Simulation summary

| Compound | Case | Functional | Vertical displacement of HCl at 38.8 fs [Å] | Vertical displacement of HCl at 83.8 fs [Å] | Vertical displacement of HCl at 139.3 fs [Å] |
|---|---|---|---|---|---|
| hydroxylated monoclinic HfO2(001), with 7.6 bridging OH per nm², then modified (added HCl: 7.6 per nm²) | recoil ejection of HCl from the surface, kick along the outward normal to the group HCl as a whole, which has no covalent bonds to the surface and whose Cl is outermost, 1.06 nm² cell at 0 K, one trajectory after a recoil of 0.3624 eV | r²SCAN molecular dynamics | 0.51 | 1.01 | 1.5 |